First-principles data

sapphire (alumina), gallium-on-aluminum substitution neighboring a gallium-on-aluminum substitution, charge -1, spin 1/2, about C1 symmetry, nucleus: O with 2 Al at 1.79 to 1.86 Å and 2 Ga at 1.99 to 2.00 Å, 2.0 Å from the atom with the most spin | r2SCAN on HSE06 geometries (remark: this charge is never the stable one; the sign means little, as η is near 1) | quadrupole coupling eQVzz/h of ¹⁷O: -1.82 MHz
the reaction SiH3Cl* → SiH3* + Cl* on Si-terminated C54-TiSi2(111) precovered with 3.7 N(CH3)2 per nm², 1.36 nm² cell | harmonic transition-state theory on r2SCAN+rVV10//rev-vdW-DF2 (remark: the same calculation in rev-vdW-DF2 missed its lab check on clean surfaces' barriers; an adsorbed state may be short-lived; it may split as it lands; the layer rearranges into a higher form than its reference, and a lower one may exist) | log10 of the forward rate constant in s⁻¹ (200 °C): 2.8 | log10 of the forward rate constant in s⁻¹ (300 °C): 4.1 | log10 of the forward rate constant in s⁻¹ (400 °C): 5.1